Crystal  Space group  System  Theory  Remark  Result
α-quartz SiO2(0001) with 9.7 geminal silanols per nm², after 6.3 exchanges per nm² of OH for F  -  one impact of a neutral 25 eV Ar atom, incident along the normal, aimed at a point 0.1 Å from the highest Si atom, on a line that passes 1.10 Å from F 0.1 Å above the top and 1.50 Å from O 0.4 Å below the top, slab at 0 K, at the moment of the greatest force on the projectile  r2SCAN molecular dynamics  the total energy wasn't well conserved; one trajectory, not a mean  kinetic energy of the projectile 4.60 eV
rs-CaO (16-f.u. supercell, 2 Ca replaced with Mg)  -  single quasirandom atomic arrangement, relaxed to σij = 0  LDA  not checked against measurements  energy relative to 0.875 rock-salt CaO + 0.125 rock-salt MgO 78.5 meV per formula unit
amorphous GeSe network  -  reaction Ge-Se + HF → Ge-F + H-Se of one molecule with one Ge-Se bond, at one 2.37 Å bond picked for a low transition state, with the attacked Ge bonded to 2 Se and 2 Ge, and the leaving Se to 2 Ge at an angle of 113° to the bond, in the product  r2SCAN+rVV10  a learned potential made the glass; the attacked bond doesn't fully break  Bader charge of the attacked Ge 0.81 e; Bader charge of the leaving Se -0.19 e; Bader charge of the molecule's F -0.79 e; Bader charge of the transferred H -0.01 e
GaAl3P4  P-43m  Na interstitial, ordered alloy  DD-RSH-CAM  -  distance from the Na atom to its nearest neighbour, Ga (charge +1) 2.56 Å
splitting of Ru(C2H5)Cl(CO)3* into RuCl(CO)3* + C2H5* on the mixed aluminum/ruthenium-terminated RuAl(110) surface  -  -  optB88-vdW//rev-vdW-DF2  the same calculation in rev-vdW-DF2 missed its lab check; a ligand is bound by another atom than usual  activation barrier from the adsorbed reactant 1.60 eV
Si0.5Ge0.5(100), with OH on each dimer's Si and H on its Ge, on alternate sides of the row  -  etch step (*GeH)(*Si)2Si(OH) + H2O(g) + H2O(g) → (*Si)2Si(OH)2 + *GeH2 + H2O(g) (H2O breaking the Si-Ge dimer bond, with a second H2O as the proton's relay), at the Si that starts bonded to O at 1.66, Si at 2.35, Si at 2.36 and Ge at 2.47 Å, whose 2.47 Å bond breaks, 1.22 nm² cell  HSE06-D3(BJ)//r2SCAN+rVV10  r2SCAN+rVV10 missed its lab check on barriers; one random arrangement of the alloy  activation barrier (from the adsorbed state) 1.21 eV; transition-state energy (relative to the separated reactants) -0.05 eV; reverse barrier (from the adsorbed products) 1.21 eV
fluorinated wurtzite ZnO(10-10) (F coverage 11.9 nm⁻²)  -  surface Zn atom (bonded to 2 F and O, and to F of the adsorbate; 1.2 Å below the adsorbate-free surface's top heavy atom; one of 2 alike) beside reacted ClF3 (split into ClF2 (on O and Zn) and F (on Zn)), 0.75 nm⁻² coverage  HSE06 ΔSCF on r2SCAN+rVV10 geometries  its lab check passed, but had no case like this; the surface is metastable, as it has a lower form; its calibration, in a metal, may not carry over; other products may be lower  core-level Zn 2p3/2 binding energy (from the vacuum level of the adsorbate-free surface, calibrated to one measured line) 1028.83 eV
4H-SiC  P6_3mc  As substitutional on Si next to a Sc substitutional on Si, 4H polytype, charge +1, spin 1/2, on the hexagonal site of Si and the quasi-cubic site of Si, about Cs symmetry, nucleus: Si with 4 C at 1.86 to 1.90 Å, 1.88 Å from the atom with the most spin  DD-PBE0 on HSE06 geometries  -  net spin on the atom (in its Voronoi cell) 0.006 electrons
amorphous mixed oxide of indium, gallium and zinc in the atomic proportions 2:3:1  -  In atom (neighbours O at 2.02, 2.09, 2.10, 2.11 and 2.48 Å; nearest metal Ga at 3.13 Å; 5.6 Å from the defect) at an O vacancy holding one H (charge 0; as H on metal; the missing O was bonded to 1 In, 2 Ga and 1 Zn; nearest metals Ga at 1.9 Å, Zn at 2.1 Å, Ga at 2.5 Å, In at 2.7 Å and Ga at 3.3 Å)  LAK on r2SCAN geometries  a learned potential made the glass; it may ionize in a larger cell; this form is never the stable one in HSE06  net s spin on the atom (in its PAW sphere) 0.006 electrons; net p spin on the atom (in its PAW sphere) 0.003 electrons; net d spin on the atom (in its PAW sphere) 0.001 electrons
HCHO adsorbed on Mo(110) precovered with 10.7 O per nm²  -  1.12 nm² cell  rev-vdW-DF2  this method missed its lab check on clean surfaces; the layer has a lower arrangement that the search missed  adsorption energy (negative if bound) -2.02 eV
the reaction SiH4* + F* → SiH3* + HF* on Si-terminated TaSi2(10-12) precovered with 15.7 F per nm²  -  1.53 nm² cell  RPBE//rev-vdW-DF2  the layer has a lower arrangement that the search missed; the surface itself rearranges; the layer rearranges into a lower form than its reference; the search may have missed a lower arrangement of the layer; may include a further rebuilding of the surface; a lower path, on which other bonds change too, may exist; it binds differently on the clean surface  energy of the transition state less that on the clean surface, both relative to the gas 1.31 eV
pristine Ta(110)  -  ordered monolayer of the sulfonic acid C10H5F17O3S (R-SO3H → RSO3* + ½ H2, R = 1H,1H,2H,2H-perfluorodecyl)  r2SCAN+rVV10 on rev-vdW-DF2 geometries  not checked against measurements; a small difference, which magnifies errors  reaction energy per added molecule (on going from 2.61 to 3.26 per nm², negative if favourable) -4.1 eV; reaction energy per added molecule (on going from 3.26 to 3.72 per nm², negative if favourable) -3.0 eV